Within B1WC, orthorhombic Ag2GeSTe2 (Cmc2_1) (uniaxial strain ∥ [100]: +1.6%) is found to have an optical absorption threshold at 10 per micron of 1.397 eV, an optical reflectivity at a wavelength of 589 nm of 30.50 %, an optical constant n at 589 nm of 3.028, an optical extinction coefficient at a wavelength of 589 nm of 1.096, an optical constant n at 193 nm of 1.853 and an optical extinction coefficient at a wavelength of 193 nm of 1.847. Within MACE-MPA-0 (machine-learned potential), InAlPAs (Pmn21) (on the lattice of InGaPAs) (remark: without LO-TO splitting) is found to have an ω_max(Γ) of 402 cm⁻¹.